Computed values

F-terminated α-cristobalite SiO$_{2}$(101) (4.9 F/nm²), surface F atom (bonded to Zr of the adsorbate; 0.7 Å above the adsorbate-free surface's top heavy atom) beside reacted ZrCp(NMe2)3 (split into C9H17FN2Zr (with F from the slab, with no bond to the surface) and C2H6N (on Si)), coverage 0.61 per nm² / r2SCAN on r2SCAN+rVV10 geometries (remark: other products may be lower) / Bader effective charge of fluorine in the ground state -0.75 e / Bader charge on F in the core-hole state, including the charge of the hole 0.00 e